Q: What does r2SCAN meta-GGA give for a nearest-neighbor O_N–C_Si pair in β-silicon nitride (charge -2, C1 symmetry, local vibrational mode: the 2nd highest of 2 found about its light atoms, in a phonon gap) (remark: may lie within the host's longitudinal optical band)?
A: The angle between the c axis and the displacement of the defect C atom is 33 deg.

Task: estimate the r2SCAN meta-GGA result for a nearest-neighbor F_i–Al_Ga pair in GaN (gallium nitride) (charge +1, Cs symmetry, local vibrational mode: the 3rd highest of 7, mainly a stretch of N-F) (remark: may lie within the host's longitudinal optical band).
Answer: angle between the c axis and the displacement of the defect F atom 5 deg

Task: estimate the r2SCAN meta-GGA result for a nearest-neighbor H_i–C_i pair in 4H-silicon carbide (4H polytype, charge 0, Cs symmetry, local vibrational mode: the 6th highest of 7) (remark: may lie within the host's longitudinal optical band).
Answer: angle between the c axis and the displacement of the defect C atom 90 deg

Task: estimate the r2SCAN meta-GGA result for a nearest-neighbor Ga_Si–C_Si pair in α-quartz silica (charge -1, C1 symmetry, local vibrational mode: the 4th highest of 5, in a phonon gap).
Answer: angle between the c axis and the displacement of the defect C atom 81 deg